AM05 predicts that Ga4AlInN2As4 (space group No. 1) (remark: doubtful: it includes the strain energy of another functional's geometry) has an enthalpy of mixing ΔH_mix from the Cm end members Ga2AlNAs2 and Ga2InNAs2 of 5.332 meV atom⁻¹.